First-principles data

orthorhombic Nb₃V₃Pt₂ (Pmm2) was studied in r2SCAN meta-GGA, where its formation energy equals -0.44 eV per atom. rhombohedral Hf₃VFe₈ (R3m) was studied in r2SCAN meta-GGA, where its formation energy equals -0.18 eV per atom. Within HSE06 hybrid DFT, monoclinic Tl₂NdTbSe₄ (P2/m) (remark: 4f levels left out) is found to have a calculated band gap of 1.59 eV. Within r²SCAN shifted to the HSE06 gap with spin–orbit coupling, cubic ordered Mg₀.₂₅Cd₀.₇₅Te (P4̄3m) is found to have a refractive index at long wavelengths of 2.53, an electronic permittivity of 6.42, a refractive index at 589 nm of 2.85, an onset of direct absorption at 1 per μm of 1.80 eV, a calculated onset above band gap of 0.06 eV and an onset of direct absorption at 10 per μm of 3.00 eV. tetragonal Zn₈Al (I4/mmm) was studied in r2SCAN meta-GGA, where its states at the Fermi level equals 0.24 per eV per atom. Within r²SCAN+rVV10, Au3SnSb (P21/m) is found to have a mean Bader basin volume (Au) of 25.0 Å³, a mean Bader basin volume (Sn) of 19.5 Å³ and a mean Bader basin volume (Sb) of 24.8 Å³. Within r2SCAN meta-GGA, orthorhombic Ru₅CuAl₆ (Immm) is found to have an elastic constant (C11) of 368 GPa, an elastic constant (C12) of 132 GPa, an elastic constant (C13) of 114 GPa, an elastic constant (C22) of 320 GPa, an elastic constant (C23) of 149 GPa and an elastic constant (C33) of 360 GPa. CoP4O12 (C2/c) was studied in r²SCAN+U, where its net magnetic moment equals 0.00 μB per atom.